Computed values

crystal  case  method  remark  log10(k_∞/cm³ molecule⁻¹ s⁻¹) at 100 °C  log10(k_∞/cm³ molecule⁻¹ s⁻¹) at 200 °C  log10(k_∞/cm³ molecule⁻¹ s⁻¹) at 300 °C  log10(k_∞/cm³ molecule⁻¹ s⁻¹) at 400 °C
gas-phase reaction Si(CH3)3(N(CH3)2) + Si(NH2)4 → Si(CH3)3(NH2) + Si(NH2)3(N(CH3)2)  second reactant: a molecular model of an amino group; surface modeled: silicon nitride  transition-state theory with Eckart tunneling on PBE0-D3(BJ)//ωB97X-D3(BJ)  not checked against measurements  -32.9  -29.6  -27.4  -25.9